1. NaC4PO3 (Aem2): r2SCAN+rVV10 formation enthalpy -1.2 eV atom⁻¹
2. AgPS (Pnma): r2SCANh formation enthalpy -0.2 eV atom⁻¹